Task: estimate the PET-OMat-S (machine-learned potential) result for Mn3Zn (R-3m, rhombohedral).
Answer: formation energy 0.07 eV/atom